Simulation summary

compound	system	method	remark	change in transition-state energy from the clean surface, with both energies relative to the gas [eV]
reaction MoH2Cp2* → MoH2(cyclo[CCHCHCHCH])(Cp)* + H* on Mo(110) precovered with 1.7 (Cp) per nm²	surface cell area 1.75 nm²	optB88-vdW//rev-vdW-DF2	the same calculation in rev-vdW-DF2 missed its lab check on clean surfaces' barriers; the clean surface's value is doubtful	0.41
H₂O(ad) → OH(ad) + H(ad) on EtCp/Ru(0001) (EtCp precoverage 1.9 × 10¹⁴ cm⁻²)	surface cell area 1.59 nm²	r2SCAN+rVV10//rev-vdW-DF2	the same calculation in rev-vdW-DF2 missed its lab check on clean surfaces' barriers; the clean surface's cell may differ in width	-0.09
splitting of surface-bound C₂H₂ into 2 surface-bound CH fragments on rhodium(111) with a pre-existing iodine coverage of 4.0 atoms per nm²	surface cell area 1.01 nm²	r2SCAN+rVV10//rev-vdW-DF2	the same calculation in rev-vdW-DF2 missed its lab check on clean surfaces' barriers; only an estimate, as no saddle converged; the slab's lower magnetic state isn't used; the clean surface's value is doubtful	0.49